* HfRuPtGa in I-4m2: r²SCAN ρλ product along the least favorable axis 90.8 ×10⁻¹⁶ Ω m²
* Ti5NiPd4 in P4/mmm: r²SCAN ρλ product along the least favorable axis 12.8 ×10⁻¹⁶ Ω m², current spin polarisation P 4 %
* NiPdPtAl in I-4m2: r²SCAN ρλ product along the least favorable axis 15.0 ×10⁻¹⁶ Ω m², current spin polarisation P 63 %
* Y6AlS4 in Cmcm: r²SCAN ρλ product along the least favorable axis 49.5 ×10⁻¹⁶ Ω m²
* RuRh2 in I4/mmm: r²SCAN ρλ product along the least favorable axis 6.89 ×10⁻¹⁶ Ω m²
* Cs6Au4H in P4/mnc: r²SCAN ρλ product along the least favorable axis 109 ×10⁻¹⁶ Ω m²
* AuGeSiP3 in Cm: r²SCAN ρλ product along the least favorable axis 448 ×10⁻¹⁶ Ω m²
* Ti in Cmcm: r²SCAN ρλ product along the least favorable axis 15.9 ×10⁻¹⁶ Ω m², current spin polarisation P 21 %